adsorbate-free NiAl(110), ordered monolayer of the thiol C6H6S (R-SH → RS* + ½ H2, R = phenyl), 4.33 molecules/nm², 2 per cell by rev-vdW-DF2 (remark: this kind of calculation missed its lab check; such changes were mostly too negative) -> change in work function on coating -1.55 eV
bare tetragonal SrTiO3(001), TiO2-ended, ordered monolayer of the phosphonic acid C10H6F17O3P (R-PO(OH)2 → RPO3H* + H*, R = 1H,1H,2H,2H-perfluorodecyl, H* on a surface anion), 1.65 molecules/nm², 1 per cell by rev-vdW-DF2 (remark: this kind of calculation missed its lab check; such changes were mostly too negative) -> change in work function on coating (the step in the vacuum level, with no band bending) -0.60 eV
clean molybdenum (110) surface, ordered monolayer of the carboxylic acid C8H8O2 (R-COOH → RCOO* + ½ H2, R = benzyl), 3.58 molecules/nm², 1 per cell by optB88-vdW on rev-vdW-DF2 geometries (remark: this kind of calculation missed its lab check; such changes were mostly too negative; noisy by about 0.05 eV; a carboxylate has bent over, and binds through its carbon too) -> change in work function on coating -0.69 eV
Si(111), with one OH on each top Si atom, ordered monolayer of the silanetriol C4H12O3Si (O-H* + R-Si(OH)3 → O-Si(OH)2R* + H2O, R = butyl), 3.91 molecules/nm², 2 per cell by BEEF-vdW on rev-vdW-DF2 geometries (remark: this kind of calculation missed its lab check; such changes were mostly too negative; the silanes aren't cross-linked) -> change in work function on coating (the step in the vacuum level, with no band bending) 0.34 eV
adsorbate-free MgO(100), ordered monolayer of the thiol C18H38S (R-SH → RS* + H*, R = octadecyl, H* on a surface anion), 3.79 molecules/nm², 1 per cell by BEEF-vdW on rev-vdW-DF2 geometries (remark: this kind of calculation missed its lab check; such changes were mostly too negative; protons moved, so the layer isn't quite the equation's product) -> change in work function on coating (the step in the vacuum level, with no band bending) -0.96 eV
pristine α-Al₂O₃(11̄02), ordered monolayer of the sulfonic acid C4H10O3S (R-SO3H → RSO3* + H*, R = butyl, H* on a surface anion), 2.74 molecules/nm², 2 per cell by optB88-vdW on rev-vdW-DF2 geometries (remark: this kind of calculation missed its lab check; such changes were mostly too negative) -> change in work function on coating (the step in the vacuum level, with no band bending) -0.34 eV
bare Cu(100), ordered monolayer of the phosphonic acid C12H11O3P (R-PO(OH)2 → RPO3H* + ½ H2, R = biphenyl-4-yl), 3.94 molecules per nm², 2 per cell by optB88-vdW on rev-vdW-DF2 geometries (remark: this kind of calculation missed its lab check; such changes were mostly too negative; noisy by about 0.05 eV) -> change in work function on coating -1.33 eV
clean silver (111) surface, ordered monolayer of the alkyne C14H26 (R-C≡CH → RCC* + ½ H2, R = dodecyl), 4.63 molecules/nm², 1 per cell by r2SCAN+rVV10 on rev-vdW-DF2 geometries (remark: this kind of calculation missed its lab check; such changes were mostly too negative) -> change in work function on coating -1.59 eV
clean titanium (0001) surface, ordered monolayer of the carboxylic acid C13H26O2 (R-COOH → RCOO* + ½ H2, R = dodecyl), 3.85 molecules/nm², 2 per cell by BEEF-vdW on rev-vdW-DF2 geometries (remark: this kind of calculation missed its lab check; r2SCAN+rVV10's magnetism here may be an artefact; such changes were mostly too negative; a carboxylate has bent over, and binds through its carbon too; without spin, though the layer may be magnetic) -> change in work function on coating -1.31 eV
diamond(111), with one H on each top C atom, ordered monolayer of the alkene C20H40 (C-H* + R-CH=CH2 → C-CH2CH2R*, R = octadecyl), 3.65 molecules per nm², 1 per cell by optB88-vdW on rev-vdW-DF2 geometries (remark: this kind of calculation missed its lab check; such changes were mostly too negative) -> change in work function on coating (the step in the vacuum level, with no band bending) -0.37 eV
clean platinum (111) surface, ordered monolayer of the phosphonic acid C2H7O3P (R-PO(OH)2 → RPO3H* + ½ H2, R = ethyl), 5 molecules/nm², 1 per cell by BEEF-vdW on rev-vdW-DF2 geometries (remark: this kind of calculation missed its lab check; such changes were mostly too negative; includes a rearrangement of the surface) -> change in work function on coating -2.17 eV
adsorbate-free RuAl(110), ordered monolayer of the alkyne C6H10 (R-C≡CH → RCC* + ½ H2, R = butyl), 5.32 molecules/nm², 2 per cell by r2SCAN+rVV10 on rev-vdW-DF2 geometries (remark: this kind of calculation missed its lab check; r2SCAN+rVV10's magnetism here may be an artefact; such changes were mostly too negative) -> change in work function on coating -1.36 eV
bare Cu2O(111), ordered monolayer of the carboxylic acid C8H8O2 (R-COOH → RCOO* + H*, R = benzyl, H* on a surface anion), 3.23 molecules per nm², 1 per cell by optB88-vdW on rev-vdW-DF2 geometries (remark: this kind of calculation missed its lab check; such changes were mostly too negative; a non-stoichiometric surface may be more stable; protons moved, so the layer isn't quite the equation's product; includes a rearrangement of the surface) -> change in work function on coating (the step in the vacuum level, with no band bending) -1.14 eV
pristine (110) surface of rutile SnO₂, ordered monolayer of the sulfonic acid C10H5F17O3S (R-SO3H → RSO3* + H*, R = 1H,1H,2H,2H-perfluorodecyl, H* on a surface anion), 1.86 molecules/nm², 2 per cell by r2SCAN+rVV10 on rev-vdW-DF2 geometries (remark: this kind of calculation missed its lab check; sensitive to the slab's thickness; such changes were mostly too negative) -> change in work function on coating (the step in the vacuum level, with no band bending) -0.80 eV
bare Ru(0001), ordered monolayer of the thiol C6H5F9S (R-SH → RS* + ½ H2, R = 1H,1H,2H,2H-perfluorohexyl), 3.17 molecules per nm², 2 per cell by rev-vdW-DF2 (remark: this kind of calculation missed its lab check; such changes were mostly too negative) -> change in work function on coating -0.16 eV
bare anatase TiO₂(101) slab, ordered monolayer of the thiol C7H8S (R-SH → RS* + H*, R = benzyl, H* on a surface anion), 2.58 molecules/nm², 1 per cell by r2SCAN+rVV10 on rev-vdW-DF2 geometries (remark: this kind of calculation missed its lab check; such changes were mostly too negative; protons moved, so the layer isn't quite the equation's product) -> change in work function on coating (the step in the vacuum level, with no band bending) -1.16 eV